BaAg2SiSe4 (I-42m): theory against experiment

Band gap. Calculations give 1.44 eV with M06-SX, 0.91 eV with mBEEF, 0.70 eV with r²SCAN+D3(BJ), 0.74 eV with r2SCAN, 1.81 eV with DSH, 1.69 eV with DD-RSH-CAM with spin-orbit coupling, 0.63 eV with MS1, 0.54 eV with MS-B86bl, 1.45 eV with TASK, 0.17 eV with PBEsol+D3(BJ), 1.16 eV with HSEsol, 1.15 eV with N12-SX, 0.67 eV with r²SCAN+rVV10 and 1.23 eV with HSE06. In the lab it is 1.83 eV (tetragonal).

Lattice constant a. Calculations give 7.094 Å with r2SCAN and 7.098 Å with HSE06. Experiment gives 7.066 Å (tetragonal).

Lattice constant c. Calculations give 8.417 Å with HSE06 and 8.358 Å with r2SCAN. Measurements give 8.233 Å (tetragonal).

Density. Calculations give 5.46 g/cm³ with HSE06, 5.7 g/cm³ with HSEsol, 5.63 g/cm³ with r²SCAN+rVV10 and 5.5 g/cm³ with r2SCAN. Measurements give 5.631 g/cm³ (tetragonal, calculated from X-ray cell).